Computed values

NaCl (Fm-3m), in tension along [110], other stresses relaxed
functional: r2SCAN
initial modulus of elasticity: 41 GPa

SiHCl3 adsorbed at 3.4 acac nm⁻² precoverage on the Si-terminated CoSi2(111) surface, 1.49 nm² cell, acac: acetylacetonate
functional: rev-vdW-DF2
remark: this method missed its lab check on clean surfaces; the layer rearranges into a lower form than its reference; the layer has a lower arrangement that the search missed
E_ads (negative if bound): -0.32 eV

decomposition reaction W(C6H6)2(g) → W(s) + 2C6H6(g)
functional: CCSD(T) with measured sublimation enthalpies
ΔH_rxn(298 K): -2.23 eV

amorphous InGaZnO_x (In/Ga/Zn molar ratio 3/1/1), Ga atom (with a share of the trapped electrons; neighbours O at 1.87, 1.87 and 1.93 Å; nearest metal In at 2.65 Å; 3.41 Å from the defect) at interstitial H (charge -1; as a hydroxyl; nearest metals Ga at 2.4 Å, In at 2.5 Å, In at 2.6 Å, Ga at 2.9 Å and In at 3.1 Å)
functional: r2SCAN
remark: a learned potential made the glass; it may ionize in a larger cell; metals trap two of the electrons, and in HSE06 such forms are almost never as stable as charge +1; includes a lasting rearrangement of the glass
increase in s-electron count within the atomic sphere relative to the same atom without the defect: 0.08